First-principles data

Task: estimate the r²SCAN result for Ni3GeSe4 (Amm2).
Answer: lattice constant a 3.781 Å, lattice parameter b 7.667 Å, lattice constant c 10.89 Å, mass per unit volume 5.940 g/cc, mean NN distance 2.315 Å and average distance d_avg from Ge to the 4 nearest atoms 2.461 Å

Task: estimate the PET-MAD-S 1.6 (machine-learned potential) result for Ca2PdPtAu2Al4 (Amm2).
Answer: Voigt–Reuss–Hill shear modulus 29.17 GPa, Young's modulus E in the Hill approximation 78.90 GPa, ω_max(Γ) of the simulation cell 345.5 cm⁻¹, enthalpy of mixing ΔH_mix from the I4mm end members CaPtAuAl2 and CaPdAuAl2 0.539 meV/atom, Poisson's ratio (Hill) 0.352 and longitudinal wave velocity of the polycrystalline aggregate 4.138 km/s

Task: estimate the PBEsol result for AuCu3Co3Sc2 (Cm).
Answer: formation energy from the elements -0.3 eV atom⁻¹

Task: estimate the HSE06 result for the (100) face of Cu2BaSi (Pmmn) (12.5 Å slab) (remark: doubtful).
Answer: near-Fermi-level density of states (DOS, window half-width ≈ 0.2 eV) 0.194 states/eV per atom

Q: What does HSE06 give for the (010) face of ordered Mg0.25Cd0.75S0.5Te0.5 (Cm) (4.3 Å slab)?
A: The theoretical bandgap energy is 3.2 eV.

Q: What does MACE-MPA-0 (machine-learned potential) give for the (001) face of MoUC2 (Pnma) (11.0 Å slab)?
A: The surface formation energy is 2.9 J m⁻².

Task: estimate the r²SCAN result for Zn on the Co site (site 1 of 4) in Co7Fe3 (P-6m2) (Zn doping level: 4.76%).
Answer: near-Fermi-level density of states (DOS, window half-width ≈ 0.4 eV) 0.903 states/eV per atom, DOS spin polarization near EF -70.83 %, total magnetic moment per cell 57.6 Bohr magnetons and maximum atom-resolved spin moment 2.667 Bohr magnetons

Q: What does r2SCAN+rVV10 give for AgNi8Y3 (Cm)?
A: The near-Fermi-level density of states (DOS, window half-width ≈ 0.4 eV) is 0.788 states/eV per atom.

Q: What does r²SCAN give for a neutral Fe monovacancy (site 3 of 6) in PtCoFe9Mn (P4mm) (supercell of 24 atoms)?
A: The average outward relaxation of the first-neighbor shell around the defect is -0.050 Å and the maximum atomic displacement in the host lattice is 0.285 Å.

Task: estimate the r2SCAN+D3(BJ) result for the (0001) face of RbFr2Sb (P6_3/mmc) (18.0 Å slab).
Answer: valence band maximum below the vacuum level 1.8 eV

Task: estimate the r²SCAN result for NaH3Si2O6 (Fdd2).
Answer: static εr 5

Task: estimate the r2SCAN+D4 result for the (100) surface of La5GaSe4 (I4/m) (9.6 Å film) (remark: doubtful: it includes the strain energy of another functional's geometry).
Answer: surface formation energy 1.0 J m⁻²